GLLB-SC gives BN (space group P63/mmc) (-1% biaxial strain in the (0001) plane) a conduction-band effective mass of 0.72 m_e.

PBE+U predicts that GdZnTl (space group P63/mmc) (biaxially strained by +1.6% in the (0001) plane) has a maximum spin magnetic moment on a single atom of 7.279 Bohr magnetons.

PBE predicts that ScInO3 (space group Cm) has a cell volume per atom of 13 A^3/atom.

PBE+D3(BJ) gives ReWS4 (space group Pm) (+3% uniaxial strain along [100]) a cell volume per atom of 17 A^3/atom.

PET-OMat-S (machine-learned potential) gives MgEr (space group Pm-3m) (remark: without LO-TO splitting) a highest optical phonon frequency at Γ of 214 cm^-1.

PBE0 gives CaH2O2 (space group P-3m1) (biaxially strained by -0.75% in the (0001) plane) a theoretical band gap Eg of 6.8 eV.

Stillinger-Weber (force field) predicts that ordered Hg0.5Zn0.5Se (space group P3m1) (uniaxial [0001] strain of +1%) (remark: without LO-TO splitting) has a highest optical phonon frequency at Γ of 315 cm^-1.

HSE06 predicts that a nanosheet of GeBiSbTe4 (remark: doubtful) has an EA of 4.7 eV.

SevenNet-0 (machine-learned potential) gives HfRhGe (space group P-62m) (biaxially strained by +2% in the (0001) plane) a cell volume per atom of 17 A^3/atom.

PBE gives In2AlP2As (space group P3m1) a bulk modulus of 62 GPa.

PET-OMat-S (machine-learned potential) gives PbHgSeTe (space group P3m1) a cell volume per atom of 39 A^3/atom.

In the lab, CoFe (Pm-3m) shows an ordered moment of 3 μB (CuZn type, for Fe, ordered state). WC gives CoFe (space group Pm-3m) a DOS within ~0.2 eV of EF of 0.749 states/eV per atom, a Fermi velocity averaged over the Fermi surface of 3.385 10⁵ m/s, a spin polarization ratio near the Fermi energy of -63.43 % and a maximum spin magnetic moment on a single atom of 2.717 Bohr magnetons.